At the r2SCAN level, hexagonal In3Ni2Y3 in P-62m, no. 189 shows an E_form of -0.54 eV atom⁻¹.
At the r2SCAN level, Ni2AlO4 in Fd-3m shows a crystal density of 5.23 g/cm³, a signed distance to the hull of all other phases (positive above) of 57 meV atom⁻¹, an E_coh per atom of 5.33 eV atom⁻¹ and a N(EF) of 0.52 per eV per atom.
According to r2SCAN+rVV10, the neutral mercury vacancy in rhombohedral Ga4HgSb4Te in R3m, no. 160 (Hg-rich limit) has a formation energy E_f of 0.60 eV.
According to HSE06, TlAg15Ga16Se24S8 in P1 has a calculated band gap in the presence of spin-orbit coupling of 1.35 eV, a crystal density of 5.39 g/cm³ and a signed distance to the hull of all other phases (positive above) of 18 meV atom⁻¹.
At the r2SCAN+U+rVV10 level, tetragonal MnRb2F4 in I4/mmm, no. 139 shows a volume of 17.4 Å³ per atom.
According to r2SCAN, orthorhombic V3TiC in Pnma, no. 62 has an E_form of -0.34 eV atom⁻¹.
At the r2SCAN level, the orthorhombic Rh5Ti3 (031) surface in Pbam, no. 55 shows a surface energy of 2.38 J/m².
According to r2SCAN, tetragonal Cu3SiSe4 in I-42m, no. 121 has a K0 of 75 GPa.
At the r2SCAN level, a neon interstitial defect in orthorhombic RuSi2 in Cmce, no. 64 (remark: in a cell of 24 atoms) shows a binding energy of a single interstitial Ne atom of -5.04 eV and a relaxation volume of one Ne interstitial of 11.9 Å³.
At the r2SCAN level, Pd2Au3In3 in P-62m (remark: on (11−21)) shows a r2SCAN potential of zero charge E_pzc of -0.08 V and a double-layer capacitance (r2SCAN) of 15.9 μF/cm².
At the r2SCAN+rVV10 level, tetragonal In2Pt2Ba in I4/mmm, no. 139 shows a contribution of {001} to the surface area of the equilibrium crystal shape (ECS) of 0.1 %.
According to r2SCAN, monoclinic K3As2Te4 in P21/c, no. 14 has a modulus of rigidity (G) of 6 GPa and a Young's modulus of elasticity of 15 GPa.
According to r2SCAN, the orthorhombic Ni2Co2GdB (021) surface in Cmm2, no. 35 has a surface energy of 2.04 J/m².
According to r2SCAN+rVV10, MgHg4Te5 in I-4m2 has a modulus of rigidity (G) of 13 GPa and a Young's modulus of elasticity of 36 GPa.
At the r2SCAN level, monoclinic InMg2PN4 in Pc, no. 7 shows a volume of 12.0 Å³ per atom.
At the r2SCAN level, cubic In32As32F in P-43m, no. 215 (NM calculation) shows a calculated E_gap of 0.00 eV.
At the G₀W₀@r2SCAN, with spin-orbit coupling where it matters, averaged at 300 K, over all directions level, Tl2HfSe3 in P21/m (start: r²SCAN, carriers: holes) shows an average effective mass of holes in one-shot GW of 0.31 m_e.
At the r2SCAN+rVV10 level, monoclinic Ti2S3 in C2/m, no. 12 (remark: the magnetic order is undecided) shows a magnetization M of 0.00 μB/atom.
According to r2SCAN, orthorhombic Sc3Sb2Se in Immm, no. 71 (remark: 100% if the elements aren't told apart) has an area fraction of the dominant facet family in the Wulff shape of 67 %.
According to r2SCAN, hexagonal PbTi4C3 in P63/mmc, no. 194 has a volume of 12.8 Å³ per atom.
At the r2SCAN level, the orthorhombic AlMoHf (100) surface in Amm2, no. 38 shows a r2SCAN Ead(H2O) of -1.09 eV, a r2SCAN Ead(NH3) of -1.38 eV and a r2SCAN adsorption energy difference (H2O minus NH3) of 0.291 eV.
According to a calculation of effective masses (r2SCAN on HSE06's structure, without spin-orbit coupling), GaNbO3 in C2/m has a separation ΔE between the top valence band and the next lower band at the hole band edge of 0.86 eV.
According to r2SCAN+rVV10, trigonal Zn3TeSe2 in P3m1, no. 156 has a magnetization M of 0.00 μB/atom.
At the r2SCAN level, tetragonal ThLa2O4Te in P4/mmm, no. 123 shows a calculated E_gap of 2.36 eV.
At the r2SCAN+U level, Cu7Cr8SnO32 in P-1 shows an E_form of -1.42 eV atom⁻¹.
At the r2SCAN+rVV10 level, orthorhombic Ga3PtBa in Cmcm, no. 63 shows a crystal density of 8.44 g/cm³, a signed distance to the hull of all other phases (positive above) of -12 meV atom⁻¹, an E_coh per atom of 4.21 eV atom⁻¹ and a N(EF) of 0.33 per eV per atom.
At the RPBE level, the B33 NiTi (010) surface shows an adsorption energy of atomic nitrogen at the GGA-RPBE level of -1.30 eV.
At the r2SCAN, for the best-conducting or the mean polarisation level, tetragonal MoZrN in P4/nmm, no. 129 (wavelength: 633, thickness: 10) (remark: above a zero of ε1 at 1.09 eV that is too damped to count) shows an energy of the lowest-lying plasmon mode for the most conducting or the mean polarization of 15.54 eV.
At the r2SCAN level, the rhombohedral Ta12Ca7SiO38 (10-11) surface in R3, no. 146 shows a surface energy of 0.76 J/m².
According to r2SCAN+rVV10, cubic ordered HgSe0.25S0.75 in P-43m, no. 215 has an E_form of -0.20 eV atom⁻¹.
At the RPBE level, the orthorhombic RuNbB (311) surface in Pmma, no. 51 shows an adsorption energy of atomic hydrogen at the GGA-RPBE level of -0.831 eV, a *CO adsorption energy ΔE from RPBE of -1.84 eV and a RPBE adsorption energy difference ΔE_H − ΔE_CO of 1.01 eV.
According to r2SCAN, tetragonal AlFeGe in I4mm, no. 107 has a K0 of 134 GPa.